When Sn3GaCo2 in Fmm2, No. 42 is calculated with BEEF-vdW (remark: doubtful: the cell and its end members may not have kept one structure), the CoSn2–CoGa2 mixing energy (I4/mcm endmembers as reference) is 34.46 meV per atom.